DFT-HSE06 gives monoclinic Na3Li2SbO5 (C2/m, monoclinic) a calculated smallest direct gap of 4.35 eV, a calculated fundamental gap including spin–orbit effects of 4.02 eV and a calculated min. direct gap (incl. SOC) of 4.36 eV.

DFT-r2SCAN gives AgSe2O5 (Pbcn) a formation energy from the elements of -0.6 eV/atom.

DFT-HSE06 gives trigonal CsPbTbCl6 (P312, trigonal) (remark: 4f levels left out) a calculated E_gap of 5.6 eV.

DFT-r2SCAN predicts that MoPdPt (Pmmm) has an interband contribution to ε2 at 3 eV of 31 and an interband contribution to ε2 at 5 eV of 7.6.

DFT-r2SCAN gives Ni4In (I4/m) a first-neighbor distance r(Ni–Ni) of 2.39 Å and a shortest Ni–In distance of 2.61 Å.

DFT-r2SCAN predicts that Ca3Ga5 (Cmcm) has a density of states at the Fermi level of 0.24 per eV per atom.

DFT-r2SCAN predicts that tetragonal Ba4Cu (I4/m, tetragonal) has a product of resistivity and electron mean free path along the least favourable axis of 73.1 ×10⁻¹⁶ Ω m².

DFT-r2SCAN gives rhombohedral ordered CaMg0.25Zn0.75 (R-3m, rhombohedral) a wavelength of the reflectance dip of 700 nm and a dip reflectance of 47 %.

DFT-r2SCAN predicts that hexagonal Mg3Ir3Ga2B (P-62m, hexagonal) (remark: metallic, and in good metals electrons carry most of the heat) has a Pugh's ductility index (B/G) of 2.20, a speed of longitudinal sound waves of 4.80 km/s, a speed of sound (transverse waves) of 2.55 km/s, a vm of 2.85 km/s, a characteristic Debye temperature Θ of 353 K and an amorphous limit of the lattice thermal conductivity of 0.95 W/m·K.

r²SCAN shifted to the HSE06 gap predicts that monoclinic CsScH2As2O8 (P21/c, monoclinic) has a direct-transition absorption onset at α = 1 × 10⁴ cm⁻¹ of 6.45 eV, a calculated absorption threshold measured from the band-gap energy of 0.44 eV, a direct-transition absorption onset at α = 10 × 10⁴ cm⁻¹ of 6.93 eV, an optical absorption coefficient for vertical transitions at a wavelength of 589 nm of 0.00 per μm and a maximum theoretical PV efficiency for a 0.5-micrometer-thick absorber (direct absorption only) of 0.0 %.

r²SCAN+rVV10 predicts that triclinic C16H20O3 (P-1, triclinic) has an E(VB) − E(VB−1) of 0.16 eV.

DFT-HSE06 gives triclinic FeS2O6 (P-1, triclinic) a highest Fe on-site moment magnitude within atom-centered spheres of 3.48 Bohr magnetons.